First-principles data

At the HSE06 level, Va(Si)-C(Si) in beta-trisilicon tetranitride [P6₃/m] (remark: C_Si–v_Si(+2) can rearrange into a lower defect; the host may rearrange around C_Si–v_Si(+2); C_Si–v_Si can rearrange into a lower defect; v_Si can rearrange into a lower defect) shows a binding energy (positive if they attract) (Fermi level at the valence band's top) of 2.90 eV.